First-principles data

## Ba2MgAu in P4/mmm
PET-OMat-S (machine-learned potential) results
bulk modulus B: 22 GPa

## Al₂As₈BiIn₈Sb in Pm
PET-MAD-S 1.6+D3(BJ) (machine-learned potential) results
bulk modulus B: 55 GPa

## Mo₃Ta₄ in R3̄m
SevenNet-l3i5 (machine-learned potential) results
bulk modulus B: 224 GPa

## BeCd₃Se₃Te in R3m
DFT-PBEsol results
bulk modulus B: 54 GPa

## Co₂Ge₆Ir₃RhSr₃ in F222
MACE-MPA-0 (machine-learned potential) results
bulk modulus B: 76 GPa

## CrGaMn₂ in P4/mmm
SevenNet-0 (machine-learned potential) results
remark: doubtful: it relaxed to a cell whose proportions differ from the given one's by over 8%
bulk modulus B: 226 GPa

## Ta₃W in P4/mmm
DFT-r2SCAN results
bulk modulus B: 228 GPa

## CoNi2Zn in I4/mmm
DFT-PBEsol results
bulk modulus B: 199 GPa

## In₅N₆Sc in Pmm2
MACE-MPA-0 (machine-learned potential) results
bulk modulus B: 111 GPa

## Cu₂LaP₂ in P3̄m1
PET-OMAD-S (machine-learned potential) results
bulk modulus B: 99 GPa

## AgFePd₃ in C2/m
PET-OMat-S (machine-learned potential) results
bulk modulus B: 135 GPa

## InPdTiZr in P4mm
PET-MAD-S 1.6 (machine-learned potential) results
bulk modulus B: 100 GPa

## CuPt₂Si₂Sr in P3̄m1
DFT-PBEsol results
bulk modulus B: 112 GPa

## stannite Ag₂CdGeSe₄
DFT-PBEsol results
bulk modulus B: 56 GPa

## CuPd₁₂PtTaV in Immm
DFT-PBEsol results
bulk modulus B: 217 GPa

## Fe₂MnNi₃ in C2/m
DFT-PBEsol results
remark: doubtful
bulk modulus B: 224 GPa

## Co₂Ni₁₂TiZr in I4/mmm
EAM (force field) results
bulk modulus B: 165 GPa

## C₂Fe₃P₂RuSc₂ in Cm
PET-OMat-S (machine-learned potential) results
bulk modulus B: 205 GPa

## FeSc₄Te in C2/c
DFT-PBEsol results
bulk modulus B: 58 GPa

## AuInLa₃Mg₂Pt₂ in Amm2
MACE-MPA-0 (machine-learned potential) results
bulk modulus B: 68 GPa

## Ba₃Bi₄Sc₂ in C2/m
PET-OMat-S (machine-learned potential) results
bulk modulus B: 22 GPa

## AlCCrTa in P6₃mc
DFT-PBEsol results
bulk modulus B: 197 GPa

## CMn₂Zn in P6₃/mmc
DFT-PBEsol results
bulk modulus B: 171 GPa

## CrF₆La in Fm3̄m
MACE-MPA-0 (machine-learned potential) results
bulk modulus B: 72 GPa

## ordered Ga₀.₂Al₀.₈N in I4̄
PET-MAD-S 1.6+D3(BJ) (machine-learned potential) results
bulk modulus B: 198 GPa

## InGaSe3 in Cc
PET-OMat-S (machine-learned potential) results
bulk modulus B: 22 GPa

## B₃CSc₄Ta₂ in P1
DFT-r2SCAN results
bulk modulus B: 113 GPa

## RhAu2Zn3 in P4/mmm
DFT-r2SCAN results
bulk modulus B: 148 GPa

## O₅Sc₂Sr₃Te in P4/mmm
MACE-MPA-0 (machine-learned potential) results
bulk modulus B: 83 GPa

## Br₄InK₃ in I4/mmm
DFT-PBEsol results
bulk modulus B: 17 GPa

## Ag2Al2S3Te in C2
DFT-PBEsol results
bulk modulus B: 65 GPa

## Al₈Cu₂Ni₂Ru₃W in Fmmm
DFT-PBEsol results
bulk modulus B: 176 GPa